Computed values

crystal; symmetry; method; result
UB2O6; C2/c; r2SCAN+rVV10; "V_zz at the U nucleus 90.9 ×10²¹ V/m²; EFG asymmetry (U) 0.59; V_zz at the B nucleus 3.00 ×10²¹ V/m²; EFG asymmetry (B) 0.39; magnitude of C_Q(B) 2.94 MHz; highest nuclear quadrupole resonance frequency of boron 1.51 MHz"
PdZr4C2; Cmcm; r2SCAN meta-GGA; "V_zz at the Pd nucleus -15.0 ×10²¹ V/m²; EFG asymmetry (Pd) 0.51; magnitude of C_Q(Pd) 240 MHz; highest nuclear quadrupole resonance frequency of palladium 68.8 MHz; V_zz at the C nucleus 0.29 ×10²¹ V/m²; EFG asymmetry (C) 0.74"
Ac2SeSF2; P-3m1; r2SCAN meta-GGA; "V_zz at the Ac nucleus 32.4 ×10²¹ V/m²; EFG asymmetry (Ac) 0.00; V_zz at the Se nucleus 2.17 ×10²¹ V/m²; EFG asymmetry (Se) 0.00; V_zz at the S nucleus 0.57 ×10²¹ V/m²; EFG asymmetry (S) 0.00"
In3RuLa3Ge2; P-62m; r2SCAN meta-GGA; "V_zz at the Ge nucleus -11.1 ×10²¹ V/m²; EFG asymmetry (Ge) 0.00; magnitude of C_Q(Ge) 52.8 MHz; highest nuclear quadrupole resonance frequency of germanium 8.80 MHz"
Ga2Ni4La2Sr; C2/m; r2SCAN meta-GGA; "V_zz at the Sr nucleus -9.53 ×10²¹ V/m²; EFG asymmetry (Sr) 0.27; magnitude of C_Q(Sr) 70.3 MHz; highest nuclear quadrupole resonance frequency of strontium 11.6 MHz; V_zz at the La nucleus 8.25 ×10²¹ V/m²; EFG asymmetry (La) 0.53"
Mg2Co2Ga; Immm; r2SCAN meta-GGA; "V_zz at the Mg nucleus 1.21 ×10²¹ V/m²; EFG asymmetry (Mg) 0.82; magnitude of C_Q(Mg) 5.85 MHz; highest nuclear quadrupole resonance frequency of magnesium 1.59 MHz; V_zz at the Co nucleus -3.04 ×10²¹ V/m²; EFG asymmetry (Co) 0.53"
Y3ScCSb2; Immm; r2SCAN meta-GGA; "V_zz at the Sc nucleus -12.7 ×10²¹ V/m²; EFG asymmetry (Sc) 0.12; magnitude of C_Q(Sc) 67.4 MHz; highest nuclear quadrupole resonance frequency of scandium 14.4 MHz; V_zz at the C nucleus 1.09 ×10²¹ V/m²; EFG asymmetry (C) 0.09"
Nb12In3Al; Pmmm; r2SCAN meta-GGA; "V_zz at the Al nucleus -0.54 ×10²¹ V/m²; EFG asymmetry (Al) 0.37; magnitude of C_Q(Al) 1.90 MHz; highest nuclear quadrupole resonance frequency of aluminum 0.555 MHz"
TlCuPSe3; P21/c; r2SCAN meta-GGA; "V_zz at the Tl nucleus -6.10 ×10²¹ V/m²; EFG asymmetry (Tl) 0.93; V_zz at the Cu nucleus 8.81 ×10²¹ V/m²; EFG asymmetry (Cu) 0.09; magnitude of C_Q(Cu) 46.9 MHz; highest nuclear quadrupole resonance frequency of copper 23.5 MHz"
C16H12FNO5S; P-1; r2SCAN+rVV10; "V_zz at the N nucleus -8.23 ×10²¹ V/m²; EFG asymmetry (N) 0.14; magnitude of C_Q(N) 4.07 MHz; highest nuclear quadrupole resonance frequency of nitrogen 3.19 MHz; V_zz at the S nucleus 9.56 ×10²¹ V/m²; EFG asymmetry (S) 0.17"
CuBaO2Br; Cmcm; r2SCAN meta-GGA; "V_zz at the Ba nucleus -2.61 ×10²¹ V/m²; EFG asymmetry (Ba) 0.50; magnitude of C_Q(Ba) 14.9 MHz; highest nuclear quadrupole resonance frequency of barium 7.75 MHz; V_zz at the Cu nucleus -13.5 ×10²¹ V/m²; EFG asymmetry (Cu) 0.13"
VSnSbO6; P42nm; r2SCAN+U; "V_zz at the Sn nucleus 5.82 ×10²¹ V/m²; EFG asymmetry (Sn) 0.29; V_zz at the V nucleus -9.05 ×10²¹ V/m²; EFG asymmetry (V) 0.34; magnitude of C_Q(V) 11.4 MHz; highest nuclear quadrupole resonance frequency of vanadium 2.41 MHz"
RuCa6Te2; P-62m; r2SCAN+rVV10; "V_zz at the Ru nucleus 4.96 ×10²¹ V/m²; EFG asymmetry (Ru) 0.00; magnitude of C_Q(Ru) 55.2 MHz; highest nuclear quadrupole resonance frequency of ruthenium 16.6 MHz; V_zz at the Te nucleus -3.36 ×10²¹ V/m²; EFG asymmetry (Te) 0.00"
Cs2CeI4Br2; C2/m; r2SCAN+rVV10; "V_zz at the Cs nucleus -1.46 ×10²¹ V/m²; EFG asymmetry (Cs) 0.25; magnitude of C_Q(Cs) 0.121 MHz; highest nuclear quadrupole resonance frequency of cesium 0.026 MHz; V_zz at the Ce nucleus -6.89 ×10²¹ V/m²; EFG asymmetry (Ce) 0.29"
Ni2Ti2Mg; P4/mbm; r2SCAN meta-GGA; "V_zz at the Mg nucleus 1.83 ×10²¹ V/m²; EFG asymmetry (Mg) 0.00; magnitude of C_Q(Mg) 8.81 MHz; highest nuclear quadrupole resonance frequency of magnesium 2.64 MHz; V_zz at the Ti nucleus -2.90 ×10²¹ V/m²; EFG asymmetry (Ti) 0.64"
Zn8MgSr3; R3m; r2SCAN meta-GGA; "V_zz at the Mg nucleus -0.17 ×10²¹ V/m²; EFG asymmetry (Mg) 0.00; magnitude of C_Q(Mg) 0.802 MHz; highest nuclear quadrupole resonance frequency of magnesium 0.241 MHz"
Pu3BiTl3Se8; R-3m; r2SCAN+rVV10; "V_zz at the Tl nucleus -5.08 ×10²¹ V/m²; EFG asymmetry (Tl) 0.37; V_zz at the Bi nucleus -12.2 ×10²¹ V/m²; EFG asymmetry (Bi) 0.00; magnitude of C_Q(Bi) 125 MHz; highest nuclear quadrupole resonance frequency of bismuth 20.8 MHz"
KCdN3O6; R3; r2SCAN meta-GGA; "V_zz at the K nucleus -0.26 ×10²¹ V/m²; EFG asymmetry (K) 0.00; magnitude of C_Q(K) 0.386 MHz; highest nuclear quadrupole resonance frequency of potassium 0.193 MHz; V_zz at the Cd nucleus -2.13 ×10²¹ V/m²; EFG asymmetry (Cd) 0.00"
Sn4AuCo2; R-3m; r2SCAN meta-GGA; "V_zz at the Co nucleus -1.18 ×10²¹ V/m²; EFG asymmetry (Co) 0.00; magnitude of C_Q(Co) 12.0 MHz; highest nuclear quadrupole resonance frequency of cobalt 2.56 MHz"
CoCa2SrF8; P2/m; r2SCAN+U; "V_zz at the Sr nucleus -1.34 ×10²¹ V/m²; EFG asymmetry (Sr) 0.61; magnitude of C_Q(Sr) 9.88 MHz; highest nuclear quadrupole resonance frequency of strontium 1.60 MHz; V_zz at the Ca nucleus 0.80 ×10²¹ V/m²; EFG asymmetry (Ca) 0.26"
Ga5Ag2Ca; Immm; r2SCAN meta-GGA; "V_zz at the Ca nucleus 0.79 ×10²¹ V/m²; EFG asymmetry (Ca) 0.97; magnitude of C_Q(Ca) 0.782 MHz; highest nuclear quadrupole resonance frequency of calcium 0.150 MHz; V_zz at the Ag nucleus 4.60 ×10²¹ V/m²; EFG asymmetry (Ag) 0.12"
BiFr4SbCl12; P4/mmm; r2SCAN+rVV10; "V_zz at the Sb nucleus -1.95 ×10²¹ V/m²; EFG asymmetry (Sb) 0.00; magnitude of C_Q(Sb) 25.7 MHz; highest nuclear quadrupole resonance frequency of antimony 7.70 MHz"
Na4CdU3N8; R-3m; r2SCAN meta-GGA; "V_zz at the Cd nucleus 9.16 ×10²¹ V/m²; EFG asymmetry (Cd) 0.00; V_zz at the U nucleus -71.0 ×10²¹ V/m²; EFG asymmetry (U) 0.90"
hexagonal ScMnO3; -; r2SCAN+U; "V_zz at the Mn nucleus 4.10 ×10²¹ V/m²; EFG asymmetry (Mn) 0.04; magnitude of C_Q(Mn) 32.7 MHz; highest nuclear quadrupole resonance frequency of manganese 9.82 MHz"